DFT results

| Compound | Symmetry | Case | Theory | Remark | Surface energy [J/m²] |
|---|---|---|---|---|---|
| V$_{3}$W$_{6}$Cr$_{2}$(110) surface | C2/m | 8.5 Å film | GGA-PBEsol | - | 3.6 |
| MgAuZn$_{2}$(100) surface | I4/mmm | 10.1 Å film | r²SCAN | - | 1.1 |
| BaScAuTe3 | P21/m | (010) surface, 13.0 Å film | PET-OMAD-S (machine-learned potential) | - | 0.5 |
| Sc3Ir2In3 | P-62m | (10-10) surface, 12.8 Å film | HSE | doubtful: it includes the strain energy of another functional's geometry | 1.6 |
| Si$_{2}$CGe(110) surface | Fmm2 | 6.5 Å film | HSE | doubtful: it includes the strain energy of another functional's geometry | 1.3 |
| ScMo$_{2}$Al$_{4}$(101) surface | I4/mmm | 12.3 Å film | r²SCAN | - | 1.9 |
| Zr$_{3}$CoAl$_{3}$Sn$_{2}$(10-10) surface | P-62m | 18.1 Å film | HSEsol | doubtful: it includes the strain energy of another functional's geometry | 1.4 |
| ordered Ga$_{0.5}$In$_{0.5}$As(110) surface | Pmc2$_{1}$ | 10.7 Å film | HSE | - | 0.5 |